compound, case, theory, remark, harmonic normal-mode frequency [cm^-1]
"silicon (001) (clean, 2x1 reconstruction)", "band of the wag of NH2 bonded to Si (one mode per cell) at the reacting site after the step NH3(g) → NH2* + H* (at the two atoms of one dimer (bare Si and bare Si)), cell area 2.4 nm²", GGA-PBEsol, the product may have lower forms, 374